Computed values

Formula, Case, Theory, Mean length of the C-Ru bonds to the surface [Å], Mean length of the N-Ru bonds to the surface [Å], Mean Bader charge of a molecule's largest adsorbed fragment [e], Change in the cell's dipole moment from the uninhibited surface (positive if its positive end points outward) [e Å]
"Ru (0001), bare", "full inhibitor layer of (dimethylamino)dimethyl(3,3,3-trifluoropropyl)silane (bound by SiMe2(C2H4CF3)(NMe2) → SiC7H15NF3* + ½ H2), A = 1.57 nm², θ = 1.9 molecules nm⁻²", r2SCAN+rVV10, 2.29, 2.36, -0.39, 1.28